Calculated properties

According to DFT (r2SCAN), delafossite CuInO2 [R-3m] (-1% uniaxial strain along [0001]) has an energy relative to the unstrained cell of 1.138 meV/atom and a uniaxial stress, positive in tension of -2.543 GPa.